With r2SCAN meta-GGA, we obtain for the monoclinic Sb4S3Te3 (010) surface (space group C2/m) (4.1 Å thin film) (remark: doubtful: it includes the strain energy of another functional's geometry) a surface energy of 0.07 J/m². Calculations on the tetragonal hafnium dioxide (100) surface (7.2 Å thin film) with revPBE (remark: doubtful: it includes the strain energy of another functional's geometry) yield a surface energy of 0.78 J/m². Calculations on the (11-20) surface of AlB2-type TiB2 (space group P6/mmm) (6.0 Å film) with DFT (PBE) (remark: doubtful: it includes the strain energy of another functional's geometry) yield a surface energy of 4.03 J/m². With RPBE, we obtain for the hR6-calcium disilicide (11-20) surface (7.7 Å thin film) (remark: doubtful: it includes the strain energy of another functional's geometry) a surface energy of 0.83 J/m². With PET-MAD-S 1.6 (machine-learned potential), we obtain for the (010) surface of MgCd2HgSe4 (space group Cm) (4.3 Å film) a surface energy of 0.31 J/m². With PBE+D3, we obtain for the (110) surface plane of halite (common salt) (4.0 Å thin film) (remark: doubtful: it includes the strain energy of another functional's geometry) a surface energy of 0.43 J/m². As measured, NaCl (Fm-3m) has a surface energy of 0.3 J/m² (single crystal). With PET-MAD-S 1.6+D3(BJ) (machine-learned potential), we obtain for the trigonal AlBN2 (11-20) surface (space group P3m1) (8.6 Å thin film) a surface energy of 1.27 J/m². Calculations on the (11-20) surface of Si2CGe (space group R3m) (3.5 Å film) with DFT (PBE) yield a surface energy of 0.42 J/m². With PET-MAD-S 1.6 (machine-learned potential), we obtain for the rhombohedral BiRh2Zr2Sb (11-20) surface (space group R3m) (9.0 Å thin film) a surface energy of 1.59 J/m². Calculations on the (11-20) surface of Ca2N (space group R-3m) (5.3 Å film) with CHGNet 0.3.0 (machine-learned potential) yield a surface energy of 0.60 J/m². With PET-OMat-S (machine-learned potential), we obtain for the (10-10) surface of NbW2 (space group P-3m1) (15.6 Å film) a surface energy of 3.27 J/m². Calculations on the trigonal WTaC (11-20) surface (space group P3m1) (6.1 Å thin film) with PET-MAD-S 1.6 (machine-learned potential) yield a surface energy of 3.77 J/m². Calculations on the trigonal ZrHfCN (11-20) surface (space group P3m1) (8.0 Å thin film) with DFT (PBE) (remark: doubtful: it includes the strain energy of another functional's geometry) yield a surface energy of 2.89 J/m². With PET-OMat-S (machine-learned potential), we obtain for the B20 cobalt monosilicide (001) surface (space group P2_13) (4.4 Å thin film) a surface energy of 1.92 J/m². Calculations on the dhcp cobalt metal (10-10) surface (space group P6_3/mmc) (6.5 Å thin film) with DFT (PBE) yield a surface energy of 2.27 J/m². Experiment gives Co (Fm-3m) a mean surface energy of 1.95 J/m² (solid-vapour, near melting point). With MEAM (force field), we obtain for the trigonal Al2Mg (11-20) surface (space group P-3m1) (4.4 Å thin film) a surface energy of 0.71 J/m². With r2SCAN meta-GGA, we obtain for the cubic ReSTe (001) surface (space group F-43m) (5.1 Å thin film) (remark: doubtful: it includes the strain energy of another functional's geometry) a surface energy of 0.59 J/m². With DFT (PBE), we obtain for the (110) surface of ZrTiN2 (space group P4/mmm) (4.5 Å film) a surface energy of 1.28 J/m². With MACE-MPA-0+D3(BJ) (machine-learned potential), we obtain for the LiNbO3-type lithium metatantalate (11-20) surface (10.4 Å thin film) a surface energy of 1.54 J/m². Calculations on the 1T-platinum ditelluride (11-20) surface (10.1 Å thin film) with DFT (PBE) yield a surface energy of 0.70 J/m². With DFT (PBE), we obtain for the monoclinic MoTa6 (001) surface (space group C2/m) (14.5 Å thin film) (remark: doubtful: it includes the strain energy of another functional's geometry) a surface energy of 2.84 J/m². Calculations on the orthorhombic NiIrTi2Si2 (100) surface (space group Pmn2_1) (5.6 Å thin film) with MACE-MPA-0 (machine-learned potential) yield a surface energy of 2.41 J/m². With DFT (PBEsol), we obtain for the orthorhombic NiPtSi2 (010) surface (space group Pmc2_1) (11.6 Å thin film) a surface energy of 2.33 J/m². With DFT (PBEsol), we obtain for the rhombohedral BiGaMg4 (11-20) surface (space group R-3m) (4.7 Å thin film) a surface energy of 0.59 J/m². Calculations on the rhombohedral AlBAs2 (11-20) surface (space group R3m) (7.4 Å thin film) with DFT (PBE) yield a surface energy of 0.53 J/m². With r2SCAN meta-GGA, we obtain for the δ-tungsten mononitride (11-20) surface (space group P-6m2) (5.7 Å thin film) a surface energy of 1.82 J/m². With DFT (PBEsol), we obtain for the orthorhombic Mo2WTa2 (010) surface (space group Fmmm) (6.8 Å thin film) a surface energy of 3.09 J/m². Calculations on the rhombohedral AlGaPSb (11-20) surface (space group R3m) (4.1 Å thin film) with MACE-MPA-0 (machine-learned potential) yield a surface energy of 0.43 J/m². Calculations on the rhombohedral SiTiN2 (11-20) surface (space group R-3m) (8.3 Å thin film) with MS2 (remark: doubtful: it includes the strain energy of another functional's geometry) yield a surface energy of 2.47 J/m². With PET-OMAD-S (machine-learned potential), we obtain for the trigonal Sn2CuPt (10-10) surface (space group P-3m1) (14.2 Å thin film) a surface energy of 0.94 J/m². Calculations on the orthorhombic CuNbZrLi (010) surface (space group Pmm2) (6.5 Å thin film) with r2SCAN meta-GGA (remark: doubtful: it includes the strain energy of another functional's geometry) yield a surface energy of 1.49 J/m². Calculations on the hexagonal titanium(III) phosphide (11-20) surface (space group P6_3/mmc) (8.6 Å thin film) with PET-MAD-S 1.6 (machine-learned potential) yield a surface energy of 1.78 J/m².